Simulation summary

The V_O–H_i complex in theta-Al2O3 (charge 0, spin 1/2, on the O site with 3 Al at a mean 1.79 Å, about Cs symmetry, nucleus: Al with 3 O at 1.76 to 1.80 Å and 1 H at 1.93 Å, with the most spin, mean of 2 alike) was studied in DD-PBE0 on HSE06 geometries (remark: this charge is never the stable one; the isotropic part lacks core polarization), where its isotropic ²⁷Al HFCC equals 427 MHz and its axial part b of the aluminum-27 hyperfine interaction (A∥ = A_iso + 2b) equals 26.4 MHz.